First-principles data

According to r²SCAN+rVV10, a surface Si atom (bonded to 4 Ni and Si, and to Si of the adsorbate; 0.2 Å above the adsorbate-free surface's top heavy atom) beside reacted SiMe3F (split into C3H9Si (on Si) and F (on Si)) on bare Pnma-NiSi(010) (shortest cell edge along b) (coverage 0.89 per nm²) (remark: the thin slab distorts; the surface is metastable, as it has a lower form; other products may be lower) has a shortest Si–Ni bond of 2.29 angstrom, a longest Si-Ni bond distance of 2.47 angstrom, a silicon–silicon bond length of 2.48 angstrom and a Si–Si bond distance to the adsorbed species of 2.37 angstrom.